Calculated properties

Calculations on ZnEt2 adsorbed on bare amorphous InGaZnO4 (coverage 0.86 per nm², reacted: split into ZnC2H5 (on O) and C2H5 (on In), 1 Zn-C bond opened) with HSE06-D3//r²SCAN+rVV10 (remark: not checked against measurements; one small patch, and a learned potential made the glass; other products may be lower) yield a reactive adsorption energy from the gas (negative if exothermic) of -2.79 eV. Calculations on BCl₃ adsorbed on α-cristobalite SiO₂(101) with 2.4 × 10¹⁴ OSiMe3 and 2.4 × 10¹⁴ OH per cm² (coverage 0.61 per nm², reacted: split into BCH3Cl2 (with CH3 from the surface, unbound) and Cl (on Si), 1 B-Cl bond opened) with HSE06-D3//r²SCAN+rVV10 (remark: not checked against measurements; one of several forms of this termination; other products may be lower) yield a reactive adsorption energy from the gas (negative if exothermic) of -1.03 eV. Calculations on Hf(NEt2)4 adsorbed on hydroxylated monoclinic HfO2(-111), with 2.3 terminal OH and 2.3 bridging OH per nm² (coverage 0.57 per nm², reacted: HfC16H41N4 (with H from the surface, on O)) with rev-vdW-DF2//r²SCAN+rVV10 (remark: not checked against measurements; other products may be lower) yield a reactive adsorption energy from the gas (negative if exothermic) of -1.73 eV. Calculations on MeSH adsorbed on Mo(110), with half a layer of O in threefold hollows (2×1) (coverage 0.89 per nm², reacted: split into CH3S (on Mo) and H (on Mo), 1 S-H bond opened) with RPBE (remark: not checked against measurements; other products may be lower) yield a reactive adsorption energy from the gas (negative if exothermic) of -1.26 eV. Calculations on MoO₂Cl₂ adsorbed on Ru(0001)-(2×2)-O with 0.25 ML O in hcp hollows (coverage 0.99 per nm², reacted: split into MoO2Cl (on O and Ru) and Cl (on Ru), 1 Mo-Cl bond opened) with rev-vdW-DF2 (remark: not checked against measurements; other products may be lower) yield a reactive adsorption energy from the gas (negative if exothermic) of -2.45 eV. Calculations on SiMe3Cl adsorbed on amorphous Al2O3 with 7.2 OH per nm² (coverage 0.90 per nm², reacted: split into SiC3H9 (on O) and Cl (unbound), 1 Si-Cl bond opened) with r²SCAN+rVV10 (remark: not checked against measurements; one small patch, and a learned potential made the glass; the surface is metastable, as it has a lower form; other products may be lower) yield a reactive adsorption energy from the gas (negative if exothermic) of -1.61 eV. With r²SCAN+rVV10, we obtain for AlMe3 adsorbed on hydroxylated rutile SnO2(110), with 4.7 terminal OH and 4.7 bridging OH per nm² (coverage 0.78 per nm², reacted: split into AlCH3 (on O) and C2H6 (unbound), 2 Al-C bonds opened and 1 C-C bond formed) (remark: not checked against measurements; electrons probably enter the slab's conduction band, so it's sensitive to the cell and method; depends on the slab's thickness; counts from the monomer, though the vapour can be largely dimers; other products may be lower) a reactive adsorption energy from the gas (negative if exothermic) of -2.02 eV. With RPBE-D3//r²SCAN+rVV10, we obtain for adsorbed HF on clean anatase-TiO₂(001) (coverage 0.78 per nm², reacted: split into F (on Ti) and H (on O), 1 F-H bond opened) (remark: not checked against measurements; the real surface's reconstruction is left out) a reactive adsorption energy from the gas (negative if exothermic) of -2.25 eV.